monoclinic Sr₂YNbO₆ (101̄) (P2₁/c, no. 14) (top layer O, then O and O) was studied in DFT (r2SCAN), where its filled surface-state position with respect to the VB maximum equals 0.45 eV and its directionally averaged tensile surface stress equals 1.6 N/m.